Simulation summary

When MeSO3H adsorbed on amorphous Al2O3 with 7.2 OH per nm² (molecular adsorption, coverage 0.90 nm⁻²) is calculated with rev-vdW-DF2//r2SCAN+rVV10 (remark: not checked against measurements; one small patch, and a learned potential made the glass; the surface is metastable, as it has a lower form; at best metastable, as a reacted form is lower in r2SCAN+rVV10), the adsorption energy E_ads (negative = exothermic) is -1.33 eV. We ran DFT-PBEsol on the band of the Ge-H stretch of GeH bonded to Ge and two Si (one mode per cell) at the reacting site after the step NH3(g) → NH2* + H* (at the two atoms of one dimer (bare Ge and bare Ge)) on otherwise H-covered Si(001)-2×1 (2.4 nm² cell) (remark: not checked against measurements; the product may have lower forms) and found that its infrared intensity per cell for polarization perpendicular to the surface is 18 km/mol. We ran HSE06-D3(BJ)//r2SCAN+rVV10 with a CCSD(T) cluster correction on the etch step (*O)GeF3 + HCl(g) → *OH + GeClF3(g) (HCl breaking the last Ge-O back bond; once the site has reacted with 2 HF; Ge in place of the reacting Si atom; the site also has a dative bond to *OH) on α-cristobalite SiO₂(101) surface with 4.9 single silanols/nm² (supercell cross-section 1.63 nm²) (remark: not checked against measurements) and found that its energy change on adsorption of the intact reactant (negative if bound) is -0.39 eV, its E_rxn (non-interacting products minus non-interacting reactants) is 0.00 eV and its E(adsorbed products) − E(separated reactants) is -0.50 eV. We ran DFT (r2SCAN) on a Si dangling bond (backed by three Si, a centre of the Pb family) near the interface of SiO₂/Si(001) (0.9 Å into the Si from interface 1, total charge +1, reaction: Si-H + H in a bond of the channel → bare Si + H2) (remark: one path at one site in one model; the H2 is bound to the site; may include a change elsewhere in the stack; the same calculation in HSE06 missed its lab check) and found that its ΔEIS relative to a lone neutral dangling bond, H₂ gas and a hole at Ev of Si is -0.41 eV, its transition-state energy ETS referenced to an isolated neutral DB, H₂(g) and a hole at the silicon valence band edge is 0.72 eV and its final-state energy relative to the isolated neutral dangling bond, gas-phase H₂ and a hole at the Si VBM is 0.44 eV. We ran DFT (r2SCAN) on an O atom (bonded to 3 In and 1 Zn; 3.32 Å from the defect) at an O vacancy (charge +2; the missing O was bonded to 2 In, 1 Ga and 1 Zn; nearest metals Zn at 2.0 Å, In at 2.2 Å, Ga at 2.3 Å, In at 2.6 Å and Zn at 3.1 Å) in amorphous oxide with a metal composition of In:Ga:Zn = 4:2:3 (remark: such values missed their lab check; a learned potential made the glass) and found that its ¹⁷O QCC (C_Q) is 3.64 MHz and its quadrupolar asymmetry parameter ηQ is 0.87. We ran r2SCAN+rVV10//rev-vdW-DF2 on the gas-to-solid reaction forming one TaSi₂(s) from TaI₅(g) and 13/4 SiH₂I₂(g), with 5/4 SiI₄(g) and 13/2 HI(g) as by-products (remark: this method missed its lab check, putting depositions too far uphill) and found that its reaction energy (electronic) is 2.87 eV, its thermodynamic driving force as ΔG of reaction at 200 °C, each gas at 1 bar is 0.71 eV, its thermodynamic driving force as ΔG of reaction at 300 °C, each gas at 1 bar is 0.32 eV and its thermodynamic driving force as ΔG of reaction at 400 °C, each gas at 1 bar is -0.07 eV. When the reaction Al(CH3)3(g) + H* → Al(CH3)2* + CH4(g) (exchange with a surface group; the molecule's C atom bonds to the surface group's H atom, and the rest of the molecule stays on the surface) at a surface P atom on H-covered InP(001)-2×2 (one H adsorbed on each dimer, 1.39 nm² slab cell) is calculated with HSE06-D3(BJ)//r2SCAN+rVV10 (remark: not checked against measurements), the energy of adsorption before reaction, with negative values for bound states is -1.28 eV, the reaction energy with both reactants and products at infinite separation is -1.10 eV, the reaction energy to the adsorbed product state, referenced to the separated reactants, before desorption is -1.34 eV and the desorption energy of the volatile product is 0.24 eV. We ran HSE06-D3(BJ)//r2SCAN+rVV10 on the ligand transfer F* + Hhfac → hfac* + HF, which hands hfac to a top Al atom (originally bonded to 5 F) on a-AlF₃ (1.39 nm^2 surface supercell) (remark: not checked against measurements; one site of one small amorphous model) and found that its energy of adsorption before the reaction step (negative if bound) is -1.55 eV, its reaction energy to the adsorbed products, referenced to the separated reactants, excluding desorption is 0.05 eV and its ΔE (separated reactants → separated products, most stable surface structure found) is -0.31 eV. When the vacancy-As pair (Vac_Ga–As_Ga) in zinc blende gallium arsenide (space group F4̄3m, cubic) (charge -1, atom: As with 4 As at 2.49 to 2.51 Å, part of the defect) is calculated with DFT (r2SCAN), the ground-state partial charge on arsenic from Bader analysis is 0.06 e and the change in As Bader charge relative to the perfect crystal is 0.73 e. When one Ru atom on a perfect, vacancy-free 1H-MoTe₂ ML sheet (freestanding) is calculated with RPBE on r2SCAN+rVV10 geometries (remark: the same calculation in r2SCAN+rVV10 missed its lab check), the maximum binding energy over all sites, relative to the free atom (positive = bound) is 3.50 eV and the transition-state energy for penetration relative to the free atom is -1.50 eV. We ran hybrid DFT (HSE06) on an O atom (bonded to 3 Al at 1.75 to 1.87 Å; 1.9 Å into the amorphous Al2O3 from the interface) in a stack of Al₂O₃ on the Ga-terminated (001) face of GaAs (remark: one small model of the interface) and found that its ground-state intrinsic atomic orbital charge q_IAO of O is -0.90 e. When rhombohedral Li₈Pb₃ (space group R3̄m, rhombohedral) is calculated with DFT (r2SCAN), the a-axis length of the hexagonal cell is 4.741 angstrom and the c (hexagonal axes) is 32.046 angstrom. When dissociative electron capture by gaseous AlH(NH₃) to form the AlH⁻ anion and neutral NH₃ is calculated with r2SCAN-D4//ωB97X-D3(BJ) (remark: not checked against measurements), the thermodynamic energy threshold E_thr at 0 K is 0.18 eV. We ran rev-vdW-DF2 on bis(1-dimethylamino-2-propoxo)nickel adsorbed on bare Cu(111) (molecular adsorption, coverage 0.67 nm⁻²) (remark: the same calculation in r2SCAN+rVV10 missed its lab check; partly dissociated, with a bond stretched by over 18%) and found that its adsorption energy E_ads (negative = exothermic) is -1.65 eV. When the reaction SiClI* → SiCl* + I* on Si-terminated PtSi(011) (axes b < a < c) is calculated with harmonic transition-state theory on RPBE//rev-vdW-DF2, the log10 kf(200 °C) in s⁻¹ is 12.3, the log10 kf(300 °C) in s⁻¹ is 12.3, the log10 kf(400 °C) in s⁻¹ is 12.4 and the log10 of the site-normalized backward rate constant in s⁻¹ at unit coverages, 300 °C is 7.3. We ran ωB97X-D3(BJ) on the gas-phase ligand-exchange reaction HfCl₄ + AlH₃ → HfHCl₃ + AlH₂Cl and found that its Hf–Cl interatomic distance for the bond that reacts in the first reactant is 2.31 angstrom, its Mayer's bond order for the reacting hafnium-chlorine bond in the first-listed reactant is 1.17, its Hf Hirshfeld charge (first reactant) is 0.66 e, its d(Al–H) of the reacting bond in the second reactant is 1.59 angstrom, its Mayer bond order in reactant 2 of the Al–H bond involved in the reaction is 0.95 and its q(Al) (Hirshfeld, second reactant) is 0.49 e. We ran LAK on r2SCAN geometries on an O atom (bonded to 4 Zn at 1.93 to 2.18 Å) in a-InZnO (In:Zn = 1:5) (defect-free quenched configuration #2) (remark: such values missed their lab check; a learned potential made the glass) and found that its ¹⁷O QCC (C_Q) is 3.20 MHz. We ran LAK ΔSCF on r2SCAN geometries on an O atom (bonded to 2 Hf at 1.99 Å with an angle of 109°; 2.0 Å from the defect's centre; 1.8 Å into the monoclinic HfO2(010) from the electrode's outer plane) at a W vacancy (in the electrode's outer plane) in a stack of metal-insulator-metal stack (monoclinic HfO₂(010), W(110) electrodes, O excess of 5.6 atoms/nm²) (remark: atoms' shifts narrowly missed their lab check; one small model of the interface) and found that its O 1s CLS vs. the same atom with the defect absent is -0.48 eV. When the reaction SiH3* → SiH2* + H* on Si-terminated ZrSi2(021) (axes c < a < b) is calculated with r2SCAN+rVV10//rev-vdW-DF2 (remark: not checked against measurements), the ΔE_rxn (species adsorbed separately) is -0.37 eV. We ran r2SCAN+rVV10 on Hf adatom on a free-standing 1H-WS₂ monolayer with a V_S2 column vacancy (top and bottom S of the same column missing) (at the first-order saddle point of the penetration path) and found that its deformation energy, E_def, of the 2D sheet is 9.59 eV. When one impact of a neutral 4 eV Xe atom on Pt(111) without adsorbates (incidence angle 45° from the surface normal, impact parameters 1.09 and 1.00 Å to two top-layer Pt atoms, slab at 0 K) is calculated with r2SCAN molecular dynamics (remark: one trajectory, not a mean), the kinetic energy of the remaining atoms at the end of the simulation (449 fs) is 0.57 eV, the potential-energy increase ΔEp in the final frame, at 449 fs is 0.75 eV and the energy extracted by the damping forces emulating the rest of the solid over the whole 449 fs run is 0.40 eV. When the elementary step SiH₃OC(CH₃)(CHC(CH₃)(O))* → SiH₂OC(CH₃)(CHC(CH₃)(O))* + H* over the Ir(211) slab is calculated with harmonic transition-state theory on r2SCAN+rVV10//rev-vdW-DF2 (remark: the same calculation in rev-vdW-DF2 missed its lab check on barriers; a lower, chelated state may have been missed; it probably has a faster way to split; the saddle is mainly another motion than the bond's breaking), the log10 kf(200 °C) in s⁻¹ is 10.4, the log10 kf(300 °C) in s⁻¹ is 10.7 and the log10 kf(400 °C) in s⁻¹ is 10.9. We ran DD-RSH-CAM on Sn substituting for Pb (Sn_Pb) in orthorhombic lead zirconate (4g Wyckoff position, first coordination shell of 4 oxygen atoms at an average distance of 2.50 Å) and found that its (2+/0) defect level above the top of the valence band is 1.77 eV and its (2+/0) defect level below the bottom of the conduction band is 2.60 eV. We ran harmonic transition-state theory on r2SCAN+rVV10//rev-vdW-DF2 on the reaction cod* → cyclo[CH2CH2CHCHCH2CHCHCH]* + H* on Rh(111) (cod: 1,5-cyclooctadiene) (remark: the same calculation in rev-vdW-DF2 missed its lab check on barriers; the slab's lower magnetic state isn't used) and found that its log10 kf(200 °C) in s⁻¹ is 11.5, its log10 kf(300 °C) in s⁻¹ is 11.7, its log10 kf(400 °C) in s⁻¹ is 11.9, its log10 of the site-normalized backward rate constant in s⁻¹ at unit coverages, 300 °C is 4.6 and its log10 of the reactive sticking coefficient at 300 °C is 0.0. We ran DFT (r2SCAN) on a Ga atom (bonded to 5 O; 3.63 Å from the defect) at an O vacancy (charge +2; the missing O was bonded to 2 Ga; nearest metals Ga at 2.4 Å, Ga at 2.7 Å, Ga at 3.0 Å, Ga at 3.3 Å and Ga at 3.5 Å) in a-Ga₂O₃ (remark: not checked against measurements; a learned potential made the glass; without the cell's charged background, about 0.2 eV higher per unit of positive charge; with the core hole its sign may differ) and found that its Ga 1s binding energy shift in the initial-state approximation, relative to the Ga mean in the pristine film is 0.46 eV and its initial-state Ga 1s core-level binding energy shift relative to the same atom in the defect-free structure is 0.70 eV. When monoclinic HfO₂, space group P21/c, doped with barium (3.12% of cation sites) and containing 1.56% compensating oxygen vacancies (film constrained in plane to the (111) net of the polar phase, biaxially strained by -2%, own lowest-energy orientation, alloy modeled by one Hf₃₁BaO₆₃ SQS) is calculated with DFT (LDA) (remark: not checked against measurements; the monoclinic phase is strongly distorted), the energy difference from the polar Pca2_1 film, E − E_film(Pca2_1) is 29.5 meV per formula unit. We ran ωB97M-V//ωB97X-D3(BJ) on the gas-phase ion-pair formation e⁻ + AsH2Ph → AsH2⁻ + Ph⁺ + e⁻ (remark: not checked against measurements) and found that its thermodynamic energy threshold E_thr at 0 K is 10.00 eV. When In 2-mer on monolayer hexagonal BN (lowest total energy among the structures sampled, no cluster-surface reaction) is calculated with DFT-PBEsol (remark: the same calculation in r2SCAN+rVV10 missed its lab check), the cluster binding energy per atom vs. separated adatoms on the surface (positive = bound) is 0.70 eV, the dissociation energy for loss of one atom as an isolated adatom is 1.39 eV and the energy released per atom on forming the adsorbed cluster from free gas-phase atoms (positive if exothermic) is 0.91 eV. We ran r2SCAN+rVV10 on a freestanding AlN thin film with (0001) orientation and 6 cation layers derived from the wurtzite structure (P63mc) (2×2 surface unit cell (33 Å²) with 2 each of NH₂⁻ and H⁺ adsorbed on the positive and negative sides, respectively) (remark: not checked against measurements) and found that its average bond length d_avg of N coordinated to 3 metal atoms at the surface with negative polarization charge is 1.79 angstrom, its average Bader charge of N bonded to 3 cations at the negative polar face is -2.35 e, its average cation–NH bond length for 3-fold coordinated NH on the negative polar surface is 1.89 angstrom and its average Bader charge of NH coordinated to 3 cations on the negatively polarized surface is -1.63 e. We ran r2SCAN+rVV10 on Ru_6 cluster on the clean α-MoO₃(010) surface (non-reacted adsorption configuration) (remark: this method missed its lab check) and found that its energy of the heaped or upright form less the flat-lying form is -0.34 eV. When the reaction Si-O + NH3 → Si-NH2 + H-O of one molecule with one Si-O bond in MgSiO₃ (amorphous) (Si–O scission at a site chosen as representative, 1.62 Å bond, target Si bound to 4 O, leaving-group O shared by 1 Si and 3 Mg at 80°, 128° and 139° to the cleaved bond) is calculated with rev-vdW-DF2 on r2SCAN+rVV10 geometries (remark: barely checked against measurements; a learned potential made the glass; other bonds change too; probably about 0.2 eV too low, to judge by coupled cluster on molecules; the search is unsure in glasses with a metal; the highest of 3 saddles; includes the molecule's move from another atom, where it may react more easily), the barrier height from the molecule's lowest-energy configuration adjacent to the bond is 1.53 eV. When the gas-phase dissociative electron attachment e⁻ + SiFCl2Br → SiCl2Br⁻ + F is calculated with PBE0-D3(BJ)//ωB97X-D3(BJ) (remark: not checked against measurements), the thermodynamic energy threshold E_thr at 0 K is 3.39 eV.